Q: What does Boltzmann equation in r2SCAN+rVV10 give for KTlGa2Te3 (space group P2/m, No. 10)?
A: The fraction of the phonon thermal conductivity carried by interband tunneling at room temperature (r2SCAN BTE) is 32.80 %, the highest-to-lowest directional ratio of lattice thermal conductivity κ_l at room temperature obtained by solving the BTE with r2SCAN force constants is 1.14, the lattice thermal conductivity along the least conductive direction at room temperature (BTE, r2SCAN) is 0.41 W/m-K, the mean relative spectral width of the phonon modes at room temperature from Boltzmann transport theory at the r²SCAN level is 4.13 % and the isotropically averaged lattice contribution to the thermal conductivity at room temperature (vdW-corrected r2SCAN) is 0.44 W/m-K.

Task: estimate the Boltzmann equation in r2SCAN+rVV10 result for Sr2HfSe4 (space group Pbam, No. 55) (temperature: 300).
Answer: average lattice thermal conductivity at room temperature from the Boltzmann transport equation with r2SCAN 1.56 W/m-K, lattice thermal conductivity along the least conductive direction at room temperature (BTE, r2SCAN) 0.86 W/m-K, highest-to-lowest directional ratio of lattice thermal conductivity κ_l at room temperature obtained by solving the BTE with r2SCAN force constants 2.88, mean relative spectral width of the phonon modes at room temperature from Boltzmann transport theory at the r²SCAN level 6.26 % and fraction of the phonon thermal conductivity carried by interband tunneling at room temperature (r2SCAN BTE) 16.00 %

Task: estimate the an optimally tuned hybrid (PBE-based) result for Cs3TaNb2O6F6 (space group Pc, No. 7).
Answer: tuned fraction of short-range exact exchange 25.1 % and Wannier spread Ω of the orbital used for tuning 1.10 Å²

Task: estimate the DFT-r2SCAN result for KOsAs (space group P4/nmm, No. 129).
Answer: V/N 29.9 Å3/atom

Task: estimate the DFT-r2SCAN result for the (01-12) surface of Ca3Hf5N8 (space group R-3m).
Answer: specific surface energy 1.23 J m⁻²

Task: estimate the DFT-HSE06 result for BaCe2O2Te2 (space group I4/mmm, No. 139).
Answer: calculated electronic band gap 1.83 eV

Task: estimate the r2SCAN+rVV10 result for Ga3Mo2S7 (space group P-6, No. 174) (temperature: 300).
Answer: highest principal lattice thermal conductivity (LTC) at room temperature from an r2SCAN phonon BTE calculation 49.25 W/m-K, lattice contribution to the thermal conductivity at room temperature (directional average, single isotope per element, r2SCAN + BTE) 36.63 W/m-K, r2SCAN BTE 4ph share of heat-carrying phonon scattering at room temperature 7.1 %, phonon mean-free-path at a normalised accumulated thermal conductivity of 0.5 at room temperature (Peierls–Boltzmann equation, r²SCAN) 136.0 nm, lattice thermal conductivity along the a axis at room temperature from the Boltzmann transport equation with r2SCAN 49.25 W/m-K and b-axis lattice thermal conductivity at room temperature from the Boltzmann transport equation with r2SCAN 49.25 W/m-K

Q: What does GLLB-SC give for Ag3AsS4 (space group Pmn21, No. 31)?
A: The calculated difference between the direct and fundamental band gaps (GLLB-SC) is 0.00 eV.

Q: What does DFT-r2SCAN give for LuCl (space group P-6m2, No. 187)?
A: The total magnetic moment per atom is 0.00 Bohr magnetons per atom.

Task: estimate the r2SCAN+rVV10 result for Ca2Y3Te4Cl2 (space group P-3m1, No. 164).
Answer: G-modulus 18 GPa and modulus of elasticity 47 GPa

Q: What does DFT-r2SCAN give for a (150)-oriented MgHf2N3 surface (space group Immm, No. 71)?
A: The specific surface energy is 1.86 J m⁻².

Task: estimate the a learned potential, harmonic, on a structure that the potential relaxed and DFT didn't result for TiTc2Ru2Si3 (space group I-42d, No. 122).
Answer: MLIP-predicted lowest ω_opt(Γ) (< 0 if imaginary) 113 cm⁻¹, highest Γ-point phonon frequency without LO-TO splitting (machine-learning potential) 373 cm⁻¹, lowest phonon frequency at cell-doubling wavevectors from a machine-learning potential (negative if imaginary) 86 cm⁻¹, most negative phonon frequency (MLIP, 0 if no imaginary modes) 0 cm⁻¹, phonon ω_max (MLIP) 373 cm⁻¹ and MLIP-predicted mean phonon wavenumber 237 cm⁻¹

Task: estimate the DFT-r2SCAN result for a (01-12)-oriented Zr2Co2GeTe surface (space group R3m, No. 160) (no spin) (remark: may be polar).
Answer: specific surface energy 1.80 J m⁻²

Task: estimate the HSE06 with spin-orbit coupling where it matters, at 300 K result for AlSi2P (space group R3m).
Answer: hole density-of-states effective mass (HSE06) 0.79 m_e

Task: estimate the DFT-r2SCAN result for PtBeSi (space group Pnma, No. 62).
Answer: calculated electronic band gap 0.00 eV

Q: What does DFT-r2SCAN give for Li3Hf2TaIr2PtGa2Si (space group Cm, No. 8)?
A: The mass density is 12.24 g/cm^3, the energy relative to competing phases is 4 meV per atom and the energy of cohesion is 5.44 eV atom⁻¹.

Task: estimate the r2SCAN+rVV10, for the best-conducting or the mean polarisation result for Rb3Cu5Se5 (space group C2221, No. 20) (wavelength: 633, thickness: 10).
Answer: lowest plasmon energy (best-conducting or mean polarization) 1.88 eV

Q: What does r2SCANh give for SrNbO2N (space group Ima2)?
A: The calculated electronic band gap is 1.40 eV.
Experiment gives SrNbO2N (phase not stated) a band gap of 1.8 eV.

Task: estimate the r2SCAN+rVV10 result for CsMo2O6 (space group R3m, No. 160).
Answer: G-modulus 42 GPa and modulus of elasticity 111 GPa

Task: estimate the r2SCAN+U result for LiAgCo2O4 (space group P63/mmc, No. 194).
Answer: V/N 9.4 Å3/atom

Q: What does r2SCANh give for PbLaGaTiO6 (space group R3, No. 146)?
A: The calculated electronic band gap is 3.85 eV.

Task: estimate the DFT-r2SCAN result for Zn4Si10O23F2 (space group C2, No. 5).
Answer: calculated electronic band gap 4.46 eV

Task: estimate the r2SCAN's bands and phonons, by Fröhlich's formula result for SrAuO2 (space group C2/m, No. 12).
Answer: Fröhlich coupling constant α of the more strongly coupled carrier 2.8

Task: estimate the DFT-r2SCAN result for Ta2WMo3N2 (space group P4mm, No. 99).
Answer: total magnetic moment per atom 0.00 Bohr magnetons per atom